Sn6SiO8 (P63mc, no. 186) by HSE => minimum vertical separation between the two lowest conduction bands near the CBM (HSE06, up to 5 eV) 0.55 eV
intermetallic MgPd2In (I4/mmm, no. 139) by r²SCAN => cell volume per atom 17 A^3/atom
Rb31GaB2F8Br24Cl6 (R3m, no. 160) by r²SCAN+rVV10 => signed distance to the hull of all other phases (positive above) 23 meV atom⁻¹
bismuth hafnium titanium oxide BiHf16Ti5O44 (P1, no. 1) by r²SCAN => magnetic moment 0.0 μ_B/atom
TiSiN2 (Pmma) by HSE => theoretical direct gap Eg^dir 1.30 eV
scandium ruthenium silicide Sc2RuSi2 (P4/mbm, no. 127) by GGA-PBEsol => cell volume per atom 16 A^3/atom
intermetallic Mn3Pd6Pb (P4/mmm, no. 123) by r²SCAN => signed distance to the hull of all other phases (positive above) 2 meV atom⁻¹, DOS at EF 0.23 per eV per atom
rhenium boride Re5B6 (P63/mmc, no. 194) by a learned potential, on a structure that the potential relaxed and DFT didn't => volume of the MLFF-optimized structure without DFT optimization 10.05 A^3/atom, formation energy from a machine-learning potential on its own relaxed structure without DFT relaxation -0.054 eV/atom, MLIP energy above competing phases (MLIP-relaxed structure, no DFT relaxation) 288 meV atom⁻¹
intermetallic RhCu9Al8 (P2/c, no. 13) by r²SCAN => mass per unit volume 6.40 g/cc, signed distance to the hull of all other phases (positive above) 24 meV atom⁻¹, cohesion energy 4.17 eV/atom, DOS at EF 0.22 per eV per atom
Mo5N6 (P63/mcm) by r²SCAN => formation enthalpy -0.5 eV/atom
intermetallic Lu15Co16Ni17 (F-43m, no. 216) by r²SCAN => magnetic moment 0.5 μ_B/atom
intermetallic NiPt6Zn2 (Amm2, no. 38) by r²SCAN (remark: the magnetic order is undecided) => magnetic moment 0.0 μ_B/atom
Cu4La6CaBaN8 (Amm2, no. 38) by r²SCAN => K0 102 GPa
Hf5Sn2N4 (P-6m2) by r²SCAN => modulus of rigidity (G) 103 GPa, Young's modulus 257 GPa
Y4ON3 (R-3m, no. 166) by r²SCAN+rVV10 => mass per unit volume 5.99 g/cc, signed distance to the hull of all other phases (positive above) 12 meV atom⁻¹, cohesion energy 6.70 eV/atom, DOS at EF 0.16 per eV per atom
potassium lithium oxide KLiO (Cmce, no. 64) by r²SCAN+rVV10 => magnetic moment 0.0 μ_B/atom
WScBaKO6 (P42/mmc, no. 131) by TASK => theoretical energy band gap 3.1 eV
intermetallic CuZn2Al(011) surface (Pmm2, no. 25) by r²SCAN => E_surf 0.7 J/m^2
Ba31O30(OH)Br (P1) by r²SCAN, at 300 K with vibrations => vibrationally corrected r²SCAN volume at 300 K 21.85 A^3/atom
titanium osmium oxide Ti4Os2O (Fd-3m, no. 227) by r²SCAN => K0 227 GPa
W2Bi4TeO15 (C2/c, no. 15) by r²SCAN+U => first-step weight loss due to O2 release 0.5 %
In2Ta4N5 (P-6m2) by r²SCAN+rVV10 => largest atomic magnetic moment 0.13 μB, saturation magnetization 0.09 T, magnitude of the spin polarisation P at the Fermi energy 46 %
rhodium platinum germanide RhPtGe4 (P4/mmm, no. 123), (101) slab by r²SCAN => work function 4.6 eV
ErHfN2 (R-3m) by r²SCAN => K0 233 GPa